DFT results

Measurements on Cr2Se3 (γ) find a formation enthalpy of -246.7 kJ/mol (298.15 K, from Gibbs energy at 453 K and calorimetric entropies, electrochemical cell). r2SCAN meta-GGA predicts that Cr2Se3 (P-1) has a formation energy of -0.83 eV/atom.
r²SCAN+U predicts that CoLaNaO₆W (P2₁) has a C46 of -0.9 GPa.
r2SCAN meta-GGA gives PdTiV (P4/nmm) a nearest-neighbour spacing d(V–V) of 2.55 Å and a NN Ti–Pd separation of 2.60 Å.
r2SCAN meta-GGA predicts that LaN₂OTa (P2₁/c) has an energy above the convex hull of 10 meV per atom, an E_coh per atom of 7.10 eV/atom, a theoretical density of 9.13 g/cm^3 and an energy of formation including the spin-orbit interaction of -2.238 eV/atom.
r2SCAN meta-GGA predicts that Hf2TaGe6 (C222) has a DOS at EF with SOC of 0.26 per eV per atom.
r²SCAN shifted to the HSE06 gap predicts that Cu₂GeHgS₂Se₂ (Fmm2) has a refractive index extrapolated to infinite wavelength of 3.18, an optical permittivity ε_opt of 10.1, a refractive index at 589 nm of 3.50, a long-wavelength birefringence of 0.137, a birefringence (λ = 589 nm) of 0.232 and an energy at which direct absorption first reaches 1 per micrometre of 0.87 eV.
r2SCAN meta-GGA gives La₂Si₃Zn₆ (P-62m) a La 5d partial density of states at the Fermi level per eV per La atom of 0.20, a La 4f partial density of states at the Fermi level per eV per La atom of 0.028, a Zn 3d partial density of states at the Fermi level per eV per Zn atom of 0.003 and a Si 3p partial density of states at the Fermi level per eV per Si atom of 0.045.
r²SCAN+rVV10 shifted to the HSE06 gap predicts that F₆Hg₃S₂Si (P-3m1) has a no(589 nm) of 2.07 and a refractive index n in the crystallographic c direction at λ = 589 nm of 1.89.
r2SCAN meta-GGA predicts that Ag₉SnZn₂ (P4/mmm) has a number of electrons in occupied 4d states per Ag atom of 9.9, a silver 4d band centre (filled states only, Fermi level at zero) of -5.04 eV, a number of electrons in occupied 3d states per Zn atom of 10, a zinc 3d band centre (filled states only, Fermi level at zero) of -7.72 eV, a number of electrons in occupied 5s states per Sn atom of 1.7 and a tin 5s band centre (filled states only, Fermi level at zero) of -7.43 eV.
r2SCAN meta-GGA predicts that ordered In₀.₇₅Ga₀.₂₅P (P-43m) has a bandgap pressure coefficient αP of 85.7 meV/GPa, a calculated band gap volume deformation potential of -6.20 eV, a calculated dE_g^dir/d ln V of -6.20 eV and a modulus of hydrostatic compression of 72.3 GPa.
r2SCAN meta-GGA predicts that HfN₄Sc₂Y (P2/m) has an Y 4d partial density of states at the Fermi level per eV per Y atom of 0.17, a Sc 3d partial density of states at the Fermi level per eV per Sc atom of 0.24, a Hf 5d partial density of states at the Fermi level per eV per Hf atom of 0.28 and a N 2p partial density of states at the Fermi level per eV per N atom of 0.051.
r2SCAN meta-GGA predicts that Nb₅Pt₄Ru (P4/mmm) has a spectral width of the hyperbolic regime of 0.00 eV and a mean interband ε″ (800–2500 nm) of 48.